{"formula": "Ba1 Hf4 Sc2 Se12", "sg": "P-31m, No. 162", "xc": "r²SCAN+rVV10", "bulk elastic modulus [GPa]": 36}
{"formula": "Cl10 Pt1 Y6", "sg": "P-1, No. 2", "case": "start: r²SCAN", "xc": "G0W0 from r²SCAN", "minimum direct G0W0 band gap (r2SCAN starting point) [eV]": 1.59, "E_g,dir − E_g (G0W0 on r2SCAN) [eV]": 0.14}
{"formula": "Zr3Si2C2", "sg": "P-3m1", "xc": "PBEsol", "shear modulus G [GPa]": 98, "tensile modulus [GPa]": 245}
{"formula": "Na2HfGeO5", "sg": "P212121", "xc": "r²SCAN+rVV10", "shear modulus G [GPa]": 58, "tensile modulus [GPa]": 147}
{"formula": "Ag1 B8 Hf2 In5 O24", "sg": "R-3, No. 148", "case": "neutral V_O", "xc": "r2SCAN", "total magnetic moment difference (cell with one vacancy minus perfect cell) [μ_B]": 0.00}
{"formula": "GaAsO4", "sg": "Pnma", "xc": "r²SCAN+rVV10", "total magnetic moment per atom [μ_B/atom]": 0.00}
{"formula": "Bi1 Rh4 Sn1", "sg": "Pmn21, No. 31", "xc": "r²SCAN+rVV10", "shear modulus G [GPa]": 47, "tensile modulus [GPa]": 131}
{"formula": "Ga2 Si4 Ta3", "sg": "Fddd, No. 70", "case": "(110) surface plane", "xc": "r2SCAN", "γ_surf [J/m^2]": 2.11}
{"formula": "Mo7 Nb1", "sg": "P4/mmm, No. 123", "case": "(210) surface plane", "xc": "r2SCAN", "γ_surf [J/m^2]": 3.33}
{"formula": "B2 Fe1 Ir5 Lu2", "sg": "P4/mbm, No. 127", "case": "(111) surface plane", "xc": "r2SCAN", "γ_surf [J/m^2]": 2.37}
{"formula": "Ba6 Bi2 Pt1", "sg": "Immm, No. 71", "case": "(001) surface plane", "xc": "r²SCAN+rVV10", "work function φ [eV]": 2.19}
{"formula": "K2 O5 Si2", "sg": "I4/m, No. 87", "xc": "r²SCAN, with faces that a learned potential relaxed and DFT didn't", "E_form of a 5 nm particle from MLFF-relaxed slabs not re-relaxed in DFT [eV/atom]": -2.638}